DFT results

r²SCAN+rVV10 on r²SCAN geometries predicts that brittle cleavage along a (111) sheet of Ta solutes occupying Ir lattice sites in Ir (Fm3̄m) (3.91 Ta per nm² or 1 per 4 primitive cells of the plane, neutral cell, cut between atomic planes 2.22 Å apart) (remark: not checked against measurements) has a change in the rigid work of separation per Ta atom (from the pure crystal's) of 0.47 eV, a peak traction (in rigid separation, estimated at r2SCAN's peak opening) of 46.0 GPa and a relative change in the peak traction (from the pure crystal's, estimated at r2SCAN's peak opening) of 2.0 %.